Formula; Space group; System; Method; Result
AlCo2Ag; P4/mmm; -; MACE-MPA-0 (machine-learned potential); lowest optical phonon at the zone centre (negative if imaginary) 30.63 cm⁻¹
InAl2PAs2; P3m1; -2.25% uniaxial strain along [1-100], other dimensions held; HSE06@PBE; computed smallest direct gap 1.688 eV